Computed values

Calculations on β-C2O4Rb2 with r2SCAN + spin-orbit coupling yield a valence-band spin splitting Δv of 0.00 meV, a valence-band spin-splitting strength αv of 0.00 eV Å, a spin-splitting energy ΔE (CB) of 0.00 meV and a conduction-band spin-splitting coefficient α of 0.00 eV Å.
Calculations on BiO3Sb (space group Pnnm) with r2SCAN + spin-orbit coupling yield a valence-band spin splitting Δv of 0.00 meV, a valence-band spin-splitting strength αv of 0.00 eV Å, a spin-splitting energy ΔE (CB) of 0.00 meV and a conduction-band spin-splitting coefficient α of 0.00 eV Å.
Calculations on Pb2VO2F5 (space group P-1) with r2SCAN + spin-orbit coupling yield a valence-band spin splitting Δv of 0.00 meV, a valence-band spin-splitting strength αv of 0.00 eV Å, a spin-splitting energy ΔE (CB) of 0.00 meV and a conduction-band spin-splitting coefficient α of 0.00 eV Å.
Calculations on Ag2Nb2O21P6 (space group P63/m) with r2SCAN + spin-orbit coupling yield a valence-band spin splitting Δv of 0.00 meV, a valence-band spin-splitting strength αv of 0.00 eV Å, a spin-splitting energy ΔE (CB) of 0.00 meV and a conduction-band spin-splitting coefficient α of 0.00 eV Å.
With r2SCAN + spin-orbit coupling, we obtain for C15H20O2 (space group Cc) a valence-band spin splitting Δv of 0.00 meV and a spin-splitting energy ΔE (CB) of 0.00 meV.
Calculations on Ba3Br2S4 (space group C2/c) with r2SCAN + spin-orbit coupling yield a valence-band spin splitting Δv of 0.00 meV, a valence-band spin-splitting strength αv of 0.00 eV Å, a spin-splitting energy ΔE (CB) of 0.00 meV and a conduction-band spin-splitting coefficient α of 0.00 eV Å.
With r2SCAN + spin-orbit coupling, we obtain for AuH2Na (space group R-3m) a valence-band spin splitting Δv of 0.00 meV, a valence-band spin-splitting strength αv of 0.00 eV Å, a spin-splitting energy ΔE (CB) of 0.00 meV and a conduction-band spin-splitting coefficient α of 0.00 eV Å.
With r2SCAN + spin-orbit coupling, we obtain for Br6CaPb2 (space group R-3m) a valence-band spin splitting Δv of 0.00 meV, a valence-band spin-splitting strength αv of 0.00 eV Å, a spin-splitting energy ΔE (CB) of 0.00 meV and a conduction-band spin-splitting coefficient α of 0.00 eV Å.
Calculations on AgBi5Se8 (space group F-43m) with r2SCAN + spin-orbit coupling yield a valence-band spin splitting Δv of 37 meV and a spin-splitting energy ΔE (CB) of 0.00 meV.
Calculations on AcScO2Se (space group P4mm) with r2SCAN + spin-orbit coupling yield a valence-band spin splitting Δv of 0.00 meV and a spin-splitting energy ΔE (CB) of 1 meV.
With r2SCAN + spin-orbit coupling, we obtain for BrCl14P3 (space group I4/m) a valence-band spin splitting Δv of 0.00 meV, a valence-band spin-splitting strength αv of 0.00 eV Å, a spin-splitting energy ΔE (CB) of 0.00 meV and a conduction-band spin-splitting coefficient α of 0.00 eV Å.
With r2SCAN + spin-orbit coupling, we obtain for InLaTe2 (space group Amm2) a valence-band spin splitting Δv of 42 meV, a valence-band spin-splitting strength αv of 0.78 eV Å, a spin-splitting energy ΔE (CB) of 0.00 meV and a conduction-band spin-splitting coefficient α of 0.42 eV Å.